Computed values

DFT (r2SCAN) run on RbRaF6 (rubidium radium fluoride) (Pm-3), +1% uniaxial strain along [001] finished: theoretical density = 5.029 g/cc, mean NN distance = 2.260 Å, shortest Ra nearest-neighbour distance = 2.786 Å, longest Ra–X distance (X = first-shell neighbor) = 2.807 Å, average Poisson strain = -0.368 %